According to r2SCAN-D4//ωB97X-D3(BJ), neutral loss of CH2 on electron ionization of gaseous CH2SiH3 (products: SiH3⁺ + CH2 + 2 e⁻) (parent molecule: silylmethyl radical) (remark: not checked against measurements) has a thermochemical threshold energy at 0 K of 12.30 eV.
According to r2SCAN+rVV10, Lu- and Ta-codoped o-ZrO2 (Pca2₁), Lu at 3.12% and Ta at 3.12% of the cation sublattice (fully relaxed, one Zr30LuTaO64 SQS, uniform shift-across (SA) switching path through Pbcm, O passing through the cation planes) has a volume per cation site (at the transition state) of 33.04 Å³ and a calculated band gap (at the transition state) of 4.23 eV.
According to HSE06 on r2SCAN geometries, an In atom (bonded to 6 O at 2.07 to 2.26 Å) in amorphous 5:1:3 indium-gallium-zinc oxide (no defects, quench #2) (remark: such values missed their lab check, which had only other elements; a learned potential made the glass) has a quadrupole coupling C_Q of ¹¹⁵In of -224 MHz.
At the r2SCAN+rVV10 level, SiMe4 adsorbed on bare AlN(10-10) (molecularly adsorbed at 1.08 per nm²) (remark: at best metastable, as a reacted form is lower in r2SCAN+rVV10) shows a shortest bond from adsorbate C to surface Al of 2.53 Å, a largest change in C-H bond length on adsorption of 0.019 Å and a largest change in Si-C bond length on adsorption of -0.012 Å.